Calculated properties

monoclinic hafnium(IV) oxide (P2₁/c), scandium–tungsten complex (Sc_{Hf}–W_{Hf}), charge -1, spin 1, about C1 symmetry, nucleus: W with 7 O at 1.99 to 2.21 Å, part of the defect and with the most spin / PBEsol on HSE06 geometries (remark: transition-metal guests' couplings missed their lab check; much of the isotropic part may be the PAW potential's error; the PAW potential made test molecules' isotropic parts too large; the orbital term is left out, and may be large; the isotropic part lacks core polarization) / ¹⁸³W isotropic hyperfine coupling constant: -108 MHz